* reaction Ru(CH2CHCHCH2)(CO)3* + O* → Ru(CH2CHCHCH2)(CO)2* + CO2* on Ru(0001) precovered with 10.1 O per nm², lateral cell area: 1.59 nm²: harmonic transition-state theory on rev-vdW-DF2 (remark: this method missed its lab check on clean surfaces' barriers; a ligand is bound by another atom than usual; the barrier may be too high, as the path starts above the reactants' lowest state; the barrier may be too low, as DFT didn't follow the whole path; a lower path may have been missed; may be too fast, as any rise to the separated fragments isn't counted) log10(kf/s⁻¹) at 200 °C, per site at unit coverages -5.8, log10(kf/s⁻¹) at 300 °C, per site at unit coverages -2.0, log10(kf/s⁻¹) at 400 °C, per site at unit coverages 0.6
* bond cleavage in SiCl4* forming SiCl3* + Cl* on Si-terminated tetragonal MoSi2(112) after preadsorption of 8.1 Cl atoms nm⁻², lateral cell area: 1.24 nm²: harmonic transition-state theory on r²SCAN+rVV10//rev-vdW-DF2 (remark: the same calculation in rev-vdW-DF2 missed its lab check on clean surfaces' barriers; the surface itself rearranges; the layer has a lower arrangement that the search missed; the saddle has no imaginary mode on a rigid slab; the layer rearranges into a higher form than its reference, and a lower one may exist; may include a further rebuilding of the surface; the saddle is mainly another motion than the bond's breaking; may be too fast, as any rise to the separated fragments isn't counted) log10 of the forward rate constant in s⁻¹ at 200 °C -17.1, log10 of the forward rate constant in s⁻¹ at 300 °C -12.0, log10 of the forward rate constant in s⁻¹ at 400 °C -8.4
* Al(N(CH3)2)_ads → Al_ads + N(CH3)2_ads on NiAl(100) (Al termination): harmonic transition-state theory on RPBE//rev-vdW-DF2 log10 of the forward rate constant in s⁻¹ at 200 °C 5.7, log10 of the forward rate constant in s⁻¹ at 300 °C 7.1, log10 of the forward rate constant in s⁻¹ at 400 °C 8.0, log10 of the backward rate constant in site⁻¹ s⁻¹ at 300 °C and unit coverages 2.7
* the reaction SiH3OCH(CH3)2* → CH3CH(CH3)O* + SiH3* on Si/Ti-terminated C54-TiSi2(131) (axes a < b < c): harmonic transition-state theory on RPBE//rev-vdW-DF2 (remark: no saddle, as the path falls straight to the products) log10 of the forward rate constant in s⁻¹ at 200 °C 13.0, log10 of the forward rate constant in s⁻¹ at 300 °C 12.9, log10 of the forward rate constant in s⁻¹ at 400 °C 12.9, log10 of the backward rate constant in site⁻¹ s⁻¹ at 300 °C and unit coverages 3.6, log10 γ at 300 °C, γ = reaction probability per gas-surface collision -0.1
* (CH3)2NNH2(ads) → CH3N(CH2)NH2(ads) + H(ads) on Ir(111) at a Cl precoverage of 7.8 nm⁻², lateral cell area: 1.03 nm²: harmonic transition-state theory on optB88-vdW//rev-vdW-DF2 (remark: the same calculation in rev-vdW-DF2 missed its lab check on clean surfaces' barriers; the search may have missed a lower arrangement of the layer; may be too fast, as any rise to the separated fragments isn't counted) log10 of the forward rate constant in s⁻¹ at 200 °C 3.9, log10 of the forward rate constant in s⁻¹ at 300 °C 5.5, log10 of the forward rate constant in s⁻¹ at 400 °C 6.6
* reaction H2* + I* → HI* + H* on Al-terminated D023-ZrAl3(110): harmonic transition-state theory on RPBE//rev-vdW-DF2 log10(kf/s⁻¹) at 200 °C, per site at unit coverages -6.3, log10(kf/s⁻¹) at 300 °C, per site at unit coverages -3.5, log10(kf/s⁻¹) at 400 °C, per site at unit coverages -1.5, log10 of the backward rate constant in site⁻¹ s⁻¹ at 300 °C and unit coverages 11.3
* SiCl4* → SiCl3* + Cl* on δ-Ni2Si(100) (b < a < c), Ni-terminated, 13.4 Si nm⁻² precoverage, lateral cell area: 1.05 nm²: harmonic transition-state theory on r²SCAN+rVV10//rev-vdW-DF2 (remark: the same calculation in rev-vdW-DF2 missed its lab check on clean surfaces' barriers; the saddle is mainly another motion than the bond's breaking) log10 of the forward rate constant in s⁻¹ at 200 °C 6.3, log10 of the forward rate constant in s⁻¹ at 300 °C 7.3, log10 of the forward rate constant in s⁻¹ at 400 °C 8.1, log10 γ at 300 °C, γ = reaction probability per gas-surface collision -4.8
* reaction Rh(MeCp)* + O* → Rh(cyclo[C(CH2)CHCHCHCH])* + OH* on Rh(100): harmonic transition-state theory on r²SCAN+rVV10//rev-vdW-DF2 (remark: the same calculation in rev-vdW-DF2 missed its lab check on barriers; a ligand is bound by another atom than usual; an adsorbate's ring lies on the surface, and has nearly left its metal; the barrier may be far too high, as the path may not begin at the reactant's lowest pose) log10(kf/s⁻¹) at 200 °C, per site at unit coverages 0.0, log10(kf/s⁻¹) at 300 °C, per site at unit coverages 2.1, log10(kf/s⁻¹) at 400 °C, per site at unit coverages 3.6
* reaction ZrBr2* → ZrBr* + Br* on Si-terminated ZrSi2(021) (axes c < a < b): harmonic transition-state theory on r²SCAN+rVV10//rev-vdW-DF2 (remark: the same calculation in rev-vdW-DF2 missed its lab check on barriers) log10 of the forward rate constant in s⁻¹ at 200 °C 3.7, log10 of the forward rate constant in s⁻¹ at 300 °C 5.2, log10 of the forward rate constant in s⁻¹ at 400 °C 6.3, log10 of the backward rate constant in site⁻¹ s⁻¹ at 300 °C and unit coverages 5.3
* reaction Co(Me-amd)2* + H* → Co(Me-amd)* + HMe-amd* on Co/Si-terminated CoSi2(110), HMe-amd: N,N'-dimethylacetamidine, Me-amd: N,N'-dimethylacetamidinate: harmonic transition-state theory on RPBE//rev-vdW-DF2 (remark: the saddle is only one stage's, and another may be higher; DFT didn't follow the whole path) log10(kf/s⁻¹) at 200 °C, per site at unit coverages 2.8, log10(kf/s⁻¹) at 300 °C, per site at unit coverages 4.7, log10(kf/s⁻¹) at 400 °C, per site at unit coverages 6.0, log10 of the backward rate constant in site⁻¹ s⁻¹ at 300 °C and unit coverages -19.8
* SiF4* dissociation to SiF3* + F* on the Ru/Si termination of CsCl-type RuSi(110), F-precovered at 12.3 nm⁻², lateral cell area: 0.97 nm²: harmonic transition-state theory on optB88-vdW//rev-vdW-DF2 (remark: the same calculation in rev-vdW-DF2 missed its lab check on clean surfaces' barriers; the surface itself rearranges; the layer rearranges into a lower form than its reference; an adsorbed state may be short-lived; the layer has a lower arrangement that the search missed; counts from the reactant's rearranged layer; may include a further rebuilding of the surface) log10 of the forward rate constant in s⁻¹ at 200 °C -12.1, log10 of the forward rate constant in s⁻¹ at 300 °C -7.9, log10 of the forward rate constant in s⁻¹ at 400 °C -5.0
* *Ru(CO)5 decomposition to *Ru(CO)4 + *CO over the Al-terminated (100) facet of RuAl already covered by 22.3 Ru adatoms per nm², lateral cell area: 1.61 nm²: harmonic transition-state theory on rev-vdW-DF2 (remark: this method missed its lab check on clean surfaces' barriers; the program warned about an electronic state; an adsorbed state may be short-lived; it may split as it lands; the search may have missed a lower arrangement of the layer; no saddle was found on the path; may be too fast, as any rise to the separated fragments isn't counted) log10 of the forward rate constant in s⁻¹ at 200 °C 11.5, log10 of the forward rate constant in s⁻¹ at 300 °C 11.8, log10 of the forward rate constant in s⁻¹ at 400 °C 12.0
* the reaction Ti(N(CH3)2)Cp(NH)* + H* → TiCp(NH)* + HN(CH3)2* on N/Ti-terminated TiN(100): harmonic transition-state theory on r²SCAN+rVV10//rev-vdW-DF2 (remark: the same calculation in rev-vdW-DF2 missed its lab check on barriers; the saddle is only one stage's, and another may be higher; DFT didn't follow the whole path) log10(kf/s⁻¹) at 200 °C, per site at unit coverages -5.7, log10(kf/s⁻¹) at 300 °C, per site at unit coverages -2.4, log10(kf/s⁻¹) at 400 °C, per site at unit coverages -0.1, log10 of the backward rate constant in site⁻¹ s⁻¹ at 300 °C and unit coverages 4.1
* reaction Al(dmap)Cl* → Al(dmap)* + Cl* on Al/Cu-terminated θ-CuAl2(101), dmap: 1-dimethylamino-2-propoxide: harmonic transition-state theory on r²SCAN+rVV10//rev-vdW-DF2 (remark: the same calculation in rev-vdW-DF2 missed its lab check on barriers) log10 of the forward rate constant in s⁻¹ at 200 °C 5.6, log10 of the forward rate constant in s⁻¹ at 300 °C 6.8, log10 of the forward rate constant in s⁻¹ at 400 °C 7.7, log10 of the backward rate constant in site⁻¹ s⁻¹ at 300 °C and unit coverages 8.2
* *CH3N(CH)CH2CN(CH)CH3 → *CH3N(C)CH2CN(CH)CH3 + *H over Co(0001): harmonic transition-state theory on r²SCAN+rVV10//rev-vdW-DF2 (remark: the same calculation in rev-vdW-DF2 missed its lab check on barriers; its magnetic state may differ from rev-vdW-DF2's; the program warned about an electronic state) log10 of the forward rate constant in s⁻¹ at 200 °C 12.8, log10 of the forward rate constant in s⁻¹ at 300 °C 13.0, log10 of the forward rate constant in s⁻¹ at 400 °C 13.1, log10 of the backward rate constant in site⁻¹ s⁻¹ at 300 °C and unit coverages 7.4
* ligand dissociation over Al-terminated Ni2Al3(10-11) (*Ni(CH3N(CH3)CH2C(CH3)O) → *Ni + *CH3N(CH3)CH2C(CH3)O): harmonic transition-state theory on r²SCAN+rVV10//rev-vdW-DF2 (remark: the same calculation in rev-vdW-DF2 missed its lab check on barriers; the saddle has no imaginary mode on a rigid slab; an earlier saddle may be higher) log10 of the forward rate constant in s⁻¹ at 200 °C 3.1, log10 of the forward rate constant in s⁻¹ at 300 °C 4.7, log10 of the forward rate constant in s⁻¹ at 400 °C 5.8
* cleavage of fluorine from surface-bound SiF3N(CH3)2, with SiF2N(CH3)2 and F both staying adsorbed, on Mo5Si3(110) terminated by silicon: harmonic transition-state theory on rev-vdW-DF2 (remark: this method missed its lab check on barriers) log10 of the forward rate constant in s⁻¹ at 200 °C 2.7, log10 of the forward rate constant in s⁻¹ at 300 °C 4.0, log10 of the forward rate constant in s⁻¹ at 400 °C 4.9, log10 of the backward rate constant in site⁻¹ s⁻¹ at 300 °C and unit coverages 0.5, log10 γ at 300 °C, γ = reaction probability per gas-surface collision -8.8
* the reaction Mo(NH3)(CO)4* → Mo(CO)4* + NH3* on Mo/N-terminated β-Mo2N(001): harmonic transition-state theory on rev-vdW-DF2 (remark: this method missed its lab check on barriers; only an estimate, as no saddle converged) log10 of the forward rate constant in s⁻¹ at 200 °C 6.6, log10 of the forward rate constant in s⁻¹ at 300 °C 7.7, log10 of the forward rate constant in s⁻¹ at 400 °C 8.5
* reaction Hf(CH3)2(Cp)* → Hf(CH3)(Cp)* + CH3* on Hf/N-terminated HfN(100): harmonic transition-state theory on RPBE//rev-vdW-DF2 (remark: the saddle has no imaginary mode on a rigid slab) log10 of the forward rate constant in s⁻¹ at 200 °C 5.1, log10 of the forward rate constant in s⁻¹ at 300 °C 6.4, log10 of the forward rate constant in s⁻¹ at 400 °C 7.3, log10 of the backward rate constant in site⁻¹ s⁻¹ at 300 °C and unit coverages 4.6
* the reaction (CH3)3CNH2* → CH3C(CH2)(CH3)NH2* + H* on Mo(110) precovered with 2.3 (EtCp) per nm², 1.75 nm² cell: harmonic transition-state theory on rev-vdW-DF2 (remark: this method missed its lab check on clean surfaces' barriers; may be too fast, as any rise to the separated fragments isn't counted) log10 of the forward rate constant in s⁻¹ at 200 °C 5.7, log10 of the forward rate constant in s⁻¹ at 300 °C 6.8, log10 of the forward rate constant in s⁻¹ at 400 °C 7.7
* reaction SiH3CH3* → CH3* + SiH3* on Ni/Si-terminated NiSi(111) precovered with 1.9 Me-amd per nm², 1.54 nm² cell, Me-amd: N,N'-dimethylacetamidinate: harmonic transition-state theory on rev-vdW-DF2 (remark: this method missed its lab check on clean surfaces' barriers; the barrier may be too high, as the path starts above the reactants' lowest state; the layer rearranges into a higher form than its reference, and a lower one may exist; the search may have missed a lower arrangement of the layer; only an estimate, as no saddle converged) log10 of the forward rate constant in s⁻¹ at 200 °C -6.6, log10 of the forward rate constant in s⁻¹ at 300 °C -3.5, log10 of the forward rate constant in s⁻¹ at 400 °C -1.3, log10 of the reactive uptake coefficient at 300 °C, excluding site blocking by the layer -15.5
* bond cleavage in Ta(CH3)(NH)Cl* yielding Ta(CH3)(NH)* + Cl* on ε-TaN(10-11) terminated by N atoms: harmonic transition-state theory on r²SCAN+rVV10//rev-vdW-DF2 (remark: the same calculation in rev-vdW-DF2 missed its lab check on barriers; an earlier saddle may be higher) log10 of the forward rate constant in s⁻¹ at 200 °C 2.6, log10 of the forward rate constant in s⁻¹ at 300 °C 4.5, log10 of the forward rate constant in s⁻¹ at 400 °C 5.8, log10 of the backward rate constant in site⁻¹ s⁻¹ at 300 °C and unit coverages 6.0
* surface reaction C2H5(a) → C2H4(a) + H(a) on the Si termination of HfSi(210) (unit cell axes b < c < a): harmonic transition-state theory on RPBE//rev-vdW-DF2 log10 of the forward rate constant in s⁻¹ at 200 °C 8.6, log10 of the forward rate constant in s⁻¹ at 300 °C 9.4, log10 of the forward rate constant in s⁻¹ at 400 °C 10.0, log10 of the backward rate constant in site⁻¹ s⁻¹ at 300 °C and unit coverages 9.8
* reaction CoCp2* → Co(Cp)* + (Cp)* on Co/Si-terminated CoSi(100) precovered with 14.1 Si per nm², lateral cell area: 1.56 nm²: harmonic transition-state theory on RPBE//rev-vdW-DF2 (remark: DFT didn't follow the whole path; may be too fast, as any rise to the separated fragments isn't counted) log10 of the forward rate constant in s⁻¹ at 200 °C -5.8, log10 of the forward rate constant in s⁻¹ at 300 °C -2.6, log10 of the forward rate constant in s⁻¹ at 400 °C -0.2, log10 γ at 300 °C, γ = reaction probability per gas-surface collision -18.6